crystal  case  method  remark  log10 k$_{des}$(200 °C) in s⁻¹  log10 k$_{des}$(300 °C) in s⁻¹  log10 k$_{des}$(400 °C) in s⁻¹
CH$_{3}$NCHC(CH$_{2}$)OH adsorbed on the NiSi (010) facet terminated by nickel and silicon (b axis shortest, c axis longest)  -  detailed balance with unit sticking on optB88-vdW//rev-vdW-DF2  the same calculation in rev-vdW-DF2 missed its lab check on binding energies  -8.9  -4.0  -0.6
CH3Cl adsorbed on Al-terminated NiAl(100)  -  detailed balance with unit sticking on rev-vdW-DF2  this method missed its lab check on binding energies  10.3  11.0  11.5
SiH3OCH(CH3)2 adsorbed on Si/Ti-terminated C54-TiSi2(131) (axes a < b < c)  -  detailed balance with unit sticking on optB88-vdW//rev-vdW-DF2  the same calculation in rev-vdW-DF2 missed its lab check on binding energies; some starts fell apart, so it may be short-lived  -1.6  1.9  4.2
Al(C$_{2}$H$_{5}$)$_{2}$Cl on Al-terminated θ-CuAl$_{2}$(001)  -  detailed balance with unit sticking on RPBE//rev-vdW-DF2  the same calculation in rev-vdW-DF2 missed its lab check on binding energies  12.5  13.2  13.8
Hacac adsorbed on Al/Ru-terminated RuAl(110)  Hacac: acetylacetone (enol)  detailed balance with unit sticking on rev-vdW-DF2  this method missed its lab check on binding energies  1.0  4.2  6.4
SiF2 adsorbed on Si-terminated HfSi(210) (axes b < c < a)  -  detailed balance with unit sticking on r²SCAN+rVV10//rev-vdW-DF2  the same calculation in rev-vdW-DF2 missed its lab check on binding energies  -5.9  -2.0  0.8
CHCOH/Rh(100)  -  detailed balance with unit sticking on rev-vdW-DF2  this method missed its lab check on binding energies  -23.8  -16.5  -11.4
Al(C$_{2}$H$_{5}$)$_{2}$Cl on Al-terminated ZrAl$_{3}$(110) with the ZrAl₃-type (D0₂₃) structure  -  detailed balance with unit sticking on rev-vdW-DF2  this method missed its lab check on binding energies; some starts fell apart, so it may be short-lived  0.9  3.8  5.9
NiI$_{2}$* on Al-terminated Ni$_{2}$Al$_{3}$(10$\bar{1}$1)  -  detailed balance with unit sticking on rev-vdW-DF2  this method missed its lab check on binding energies  -41.5  -31.2  -24.1
Al(CH$_{3}$)$_{3}$ adsorbed on the Al/Cu-terminated (001) surface of η2-CuAl, indexed with b < c < a  -  detailed balance with unit sticking on optB88-vdW//rev-vdW-DF2  the same calculation in rev-vdW-DF2 missed its lab check on binding energies  5.6  7.8  9.3